First-principles data

AsTaCl8 (P2, monoclinic)
functional: DFT-r2SCAN
hole effective mass m_h* harmonically averaged over directions: 2.058 m_0